r2SCAN+rVV10 gives Pb2InNpBr8 in P2/m a volume magnetization μ0M of 0.11 T. r2SCAN with spin–orbit coupling predicts that Ni4AuGa in C2/m has a magnetocrystalline anisotropy K of 0.043 MJ/m³ and a magnetocrystalline anisotropy (MCA) of 0.0049 meV per magnetic atom. r2SCAN+rVV10 shifted to the HSE06 gap gives Na3Pu2SbSe6 in C2/m a 589 nm index of refraction with vibration direction nearly normal to (001) of 2.46, a n (λ = 589 nm, E at 3° to a) of 2.75 and a refractive index along the b axis at 589 nm of 2.78. r2SCAN with spin–orbit coupling predicts that MnPd2Zn in I4/mmm has a magnetocrystalline anisotropy K of -0.32 MJ/m³ and a magnetocrystalline anisotropy (MCA) of -0.12 meV per magnetic atom. HSE06 gives the tungsten-oxygen pair (W_Hf–O_i) in monoclinic hafnium(IV) oxide (remark: W_Hf–O_i(+2) is lower with its parts further apart) a (4+/2+) thermodynamic transition level above the valence band edge of 0.61 eV and a (4+/2+) thermodynamic transition level below the conduction band edge of 5.11 eV. r2SCAN with spin–orbit coupling gives mobile electrons in Bi4Te3S3 in R3m (remark: The undoped crystal's own electrons and holes change the coefficient by 10 μV/K or more up to 10¹⁹ per cm³ at 300 K, up to 10²⁰ at 600 K and up to 10²⁰ at 900 K, and the second set's often at heavier doping and lower temperature too. Those values, of which some even have their sign reversed, hang on the gap, and on giving electrons and holes the same relaxation time. r2SCAN usually makes a gap too narrow. HSE06 gives these bands a gap of 0.03 eV) a peak τ-scaled power factor σS²/τ at 300 K of 1.1 ×10¹⁰ W/(m K² s), a peak τ-scaled power factor σS²/τ at 600 K of 3.4 ×10¹⁰ W/(m K² s) and a peak τ-scaled power factor σS²/τ at 900 K of 8.2 ×10¹⁰ W/(m K² s). r2SCAN with spin–orbit coupling predicts that MoMn2Ir in Imm2 has a magnetocrystalline anisotropy K of 1.40 MJ/m³ and a magnetocrystalline anisotropy (MCA) of 0.25 meV per magnetic atom. r²SCAN gives Ba2TbNbO6 in I4/m a conduction-band polaron mass of 2.1 m_0. r2SCAN+rVV10 predicts that CdBeTe2 in Cm has an rms atomic displacement of cadmium per Cartesian direction at 0 K of 0.046 Å, an rms atomic displacement of beryllium per Cartesian direction at 0 K of 0.073 Å and an rms atomic displacement of tellurium per Cartesian direction at 0 K of 0.040 Å. r2SCAN with HSE06 band edges gives nitrogen at an interstitial site (N_i) in hafnon (hafnium(IV) silicate) (at the allowed chemical potentials that minimize its formation energy) a defect formation energy of the +5 charge state for EF at the valence band edge of -0.46 eV, a defect formation energy of the +4 charge state for EF at the valence band edge of -0.20 eV and a defect formation energy of the +3 charge state for EF at the valence band edge of 0.18 eV. HSE06 with spin–orbit coupling predicts that mobile electrons in 4H-germanium has a peak τ-scaled power factor σS²/τ at 300 K of 25 ×10¹⁰ W/(m K² s) and a peak τ-scaled power factor σS²/τ at 900 K of 130 ×10¹⁰ W/(m K² s). HSE06 with spin–orbit coupling gives electrons in Ge3As2Se6 in R-3m a S (900 K, doping 1e+18 cm⁻³) of -5 uV/K and a S (900 K, doping 1e+21 cm⁻³) of -122 uV/K. HSE06 predicts that CoW2Cl10 in Cc has a theoretical single-layer band gap of 0.58 eV. r²SCAN predicts that Sc6OsO12 in R-3 has a magnitude of the Os quadrupole coupling constant of 350 MHz and a highest Os NQR frequency of 198 MHz. HSE06 gives an aluminum vacancy defect (v_Al) in Ag2Al2SeS3 in C2 a (+/-) thermodynamic transition level above the valence band edge of 1.04 eV and a (+/-) thermodynamic transition level below the conduction band edge of 1.87 eV. GW (G0W0 from HSE06) predicts that Cu2CdGeTe3S in Cm has a theoretical VBM–CBM gap of 1.02 eV. r2SCAN+rVV10 shifted to the HSE06 gap gives C15H10BrClO in P-1 an Abbe number (νd) of 8.6. r²SCAN predicts that MgIrSi2 in Cmcm has a Vzz at the Ir nucleus of -11.6 ×10²¹ V/m² and an asymmetry parameter of the electric field gradient at Ir of 0.08. r2SCAN with spin–orbit coupling gives W3MoTe8 in P-6m2 (remark: The undoped crystal's own electrons and holes change the coefficient by 10 μV/K or more up to 10¹⁸ per cm³ at 600 K and up to 10¹⁹ at 900 K, and the second set's often at heavier doping and lower temperature too. Those values hang on the gap, and on giving electrons and holes the same relaxation time. r2SCAN usually makes a gap too narrow) an intrinsic Seebeck coefficient along the a axis at 900 K of 9 uV/K. HSE06 gives a substitutional iron impurity at the magnesium site (Fe_Mg) in barium magnesium tetrafluoride in Cmc21 a (2+/+) thermodynamic transition level above the valence band edge of 0.35 eV, a (2+/+) thermodynamic transition level below the conduction band edge of 8.97 eV, a (+/0) thermodynamic transition level above the valence band edge of 4.59 eV, a (+/0) thermodynamic transition level below the conduction band edge of 4.72 eV, a (0/-) thermodynamic transition level above the valence band edge of 8.49 eV and a (0/-) thermodynamic transition level below the conduction band edge of 0.82 eV. HSE06 gives Na2CeBiS4 in P2/m a theoretical Eg (direct) of 2.76 eV. r²SCAN gives Zr3MnCo7Ir in R3m a magnitude of the Ir quadrupole coupling constant of 283 MHz and a highest Ir NQR frequency of 142 MHz. r2SCAN+rVV10 with HSE06 band edges gives the Ar(100) (Fm-3m)/CsPbCl3(100) (Pm-3m) heterojunction (remark: this method missed its lab check) an Ec(Ar) - Ec(CsPbCl3) of 3.08 eV. r²SCAN gives a-AlO0.33N0.78/InGaP2 (remark: a learned potential made the glass; this method failed its lab check) a mass density of the insulator of 3.034 g/cc and an insulator's high-frequency relative permittivity ε∞ of 3.930.